With PBE, we obtain for trigonal MgZn₂S₂Se (P3m1, #156) (+3% biaxial strain parallel to (0001)) a total energy per atom referenced to zero strain of 14.04 meV atom⁻¹ and an average in-plane stress (tensile positive) of 3.318 GPa.

Calculations on β-Si₃N₄ (+3% strain along [11-20], no Poisson relaxation) with PET-MAD-S 1.6 (machine-learned potential) yield a total energy per atom referenced to zero strain of 11.40 meV atom⁻¹ and a uniaxial tensile stress (negative in compression) of 11.64 GPa.

With PBE, we obtain for ReO3-type WO₃ (under uniaxial strain of -1.5% in the [110] direction) a total energy per atom referenced to zero strain of 2.359 meV atom⁻¹ and a uniaxial tensile stress (negative in compression) of -3.414 GPa.

Calculations on monoclinic Ge₅Sn (P2/m, #10) (+1.2% biaxial strain parallel to (001)) with SevenNet-l3i5 (machine-learned potential) yield a total energy per atom referenced to zero strain of 1.930 meV atom⁻¹ and an average in-plane stress (tensile positive) of 0.992 GPa.

Calculations on Cd5HgS2Se4 (P3m1) (+2.4% biaxial strain in the (0001) plane, other dimensions held) with LDA yield a total energy per atom referenced to zero strain of 11.98 meV atom⁻¹ and an average in-plane stress (tensile positive) of 2.916 GPa.

With PBE, we obtain for orthorhombic NaTaO3 (Pnma) (+2% uniaxial strain along [001], other dimensions held) a total energy per atom referenced to zero strain of 3.161 meV atom⁻¹ and a uniaxial tensile stress (negative in compression) of 4.535 GPa.

Calculations on trigonal Ga₂NAs (P3m1, #156) (+1.2% biaxial strain parallel to (0001)) with MACE-MPA-0+D3(BJ) (machine-learned potential) yield a total energy per atom referenced to zero strain of 1.958 meV atom⁻¹ and an average in-plane stress (tensile positive) of 1.562 GPa.

Calculations on stishovite (SiO2) (P42/mnm) (-1.2% uniaxial strain along [110]) with BKS (force field) yield a total energy per atom referenced to zero strain of 2.227 meV atom⁻¹ and a uniaxial tensile stress (negative in compression) of -7.919 GPa.